Q: What does r2SCAN+rVV10 give for La2 O7 Pb2 (Fd-3m)?
A: The formation energy from the elements is -2.4 eV/atom.

Task: estimate the r2SCAN+rVV10 result for Er2 Hg3 Na2 (I4/mmm).
Answer: formation energy from the elements -0.4 eV/atom

Task: estimate the r2SCAN+U result for Ca1 Ge1 Mn1 O4 (P2_1/c).
Answer: formation energy from the elements -2.4 eV/atom

Task: estimate the HSE06+D3 result for Bi1 O4 Y1 (P42_12).
Answer: formation energy from the elements -2.1 eV/atom

Task: estimate the r2SCANh result for CuV2O5 (P-1).
Answer: formation energy from the elements -2.2 eV/atom

Q: What does r2SCAN+rVV10 give for Bi1 Sb3 Sc4 (Pm-3m)?
A: The formation energy from the elements is -1.1 eV/atom.

Q: What does r2SCAN+U give for iron orthovanadate-II?
A: The formation energy from the elements is -2.1 eV/atom.
In the lab, FeVO4 (P-1) shows a formation enthalpy of -277.72 kcal/mol (298 K).

Q: What does r2SCAN give for Al2 B6 Co21 (Fm-3m)?
A: The formation energy from the elements is -0.2 eV/atom.

Q: What does r2SCAN give for C1 N4 Nb3 (P4_2/n)?
A: The formation energy from the elements is -0.5 eV/atom.

Q: What does r2SCAN give for O9 Sr8 (C2/c)?
A: The formation energy from the elements is -2.8 eV/atom.

Q: What does r2SCAN give for Ir6 N3 Pt3 Ti7 (Pm-3m)?
A: The formation energy from the elements is -1.0 eV/atom.

Q: What does r2SCAN give for Hf1 Li2 Lu1 N3 (R3m)?
A: The formation energy from the elements is -1.5 eV/atom.

Q: What does r2SCAN+rVV10 give for As1 Nd1 Se1 (P2_1/m)?
A: The formation energy from the elements is -1.7 eV/atom.

Q: What does r2SCAN+rVV10 give for Ga3 In1 S5 (P2_1)?
A: The formation energy from the elements is -0.7 eV/atom.

Task: estimate the r2SCAN result for N2 Ta1 V1 (P-6m2).
Answer: formation energy from the elements -1.3 eV/atom

Task: estimate the HSE06 result for ilmenite-type sodium metaniobate.
Answer: formation energy from the elements -2.6 eV/atom
As measured, NaNbO3 (Pbcm) has a formation enthalpy of -1315.9 kJ/mol (298 K).

Q: What does r2SCAN+rVV10 give for Mo10 Nb4 P7 S14 (P321)?
A: The formation energy from the elements is -0.9 eV/atom.

Q: What does r2SCAN+rVV10 give for K2 N4 Zn1 (P2/m)?
A: The formation energy from the elements is -0.1 eV/atom.

Task: estimate the r2SCAN+rVV10 result for Cs2 Hf1 S4 Zn1 (Fddd).
Answer: formation energy from the elements -1.5 eV/atom

Q: What does r2SCAN+rVV10 give for SrIn2P2 (P63/mmc)?
A: The formation energy from the elements is -0.8 eV/atom.

Q: What does r2SCAN give for Al1 Hf9 Si4 (Fmmm)?
A: The formation energy from the elements is -0.7 eV/atom.

Q: What does r2SCAN give for CaLaN3 (Cm)?
A: The formation energy from the elements is -1.0 eV/atom.

Task: estimate the HSE06+D3 result for Bi1 F8 In1 (P-1).
Answer: formation energy from the elements -2.1 eV/atom

Q: What does r2SCAN give for Al24 Os1 Re23 Si24 (Amm2)?
A: The formation energy from the elements is -0.5 eV/atom.